PBEsol gives Ni3Pd4Ga in Im-3m a cell volume per atom of 13 Å3/atom.
r2SCAN+U predicts that LiCrB2O5(OH) in P-1, No. 2 has a ρ_calc of 3.55 g/cm3 and a decomposition energy ΔE_d (compound minus competing phases) of 100 meV per atom.
r2SCAN gives ScNb2O6 in P2_1/c, No. 14 (remark: the magnetic order is undecided) a net magnetization of 0.1 μB per atom.
r2SCAN gives Ba2ZnZrS5 in P-1, No. 2 a net magnetization of 0.0 μB per atom.
r2SCAN gives Ti2Pt3Ag in P4/mmm, No. 123 an E_form of -0.8 eV per atom.
r2SCAN predicts that Rb2K2ZrPo4 in C2/c, No. 15 has a ρ_calc of 4.57 g/cm3, a decomposition energy ΔE_d (compound minus competing phases) of -3 meV per atom and a crystal binding energy relative to isolated atoms of 3.00 eV per atom.
r2SCAN gives Ca3NiSi6 in R3m, No. 160 a decomposition energy ΔE_d (compound minus competing phases) of 21 meV per atom and a N(E_F) of 0.26 per eV per atom.
the RPA on formation and cohesion (on r2SCAN's orbitals) gives BaAgSb in P-6m2, No. 187 a ΔE_f^RPA of -0.88 eV per atom and a cohesive energy E_coh from ACFDT-RPA of 3.30 eV per atom.
r2SCAN+rVV10 gives LaGeO2(PO4) in Pc, No. 7 a ρ_calc of 5.43 g/cm3, a decomposition energy ΔE_d (compound minus competing phases) of 104 meV per atom and a crystal binding energy relative to isolated atoms of 5.98 eV per atom.
r2SCAN+U+rVV10 gives TiSbO2 in Pm, No. 6 a ρ_calc of 5.24 g/cm3, a decomposition energy ΔE_d (compound minus competing phases) of 231 meV per atom and a N(E_F) of 0.09 per eV per atom.
r2SCAN+U predicts that AcCuO3 in Pm-3m, No. 221 has a rigidity modulus of 96 GPa and a Young's modulus of 242 GPa.
r2SCAN+U gives YCoB2O6 in C2/c a cell volume per atom of 9 Å3/atom.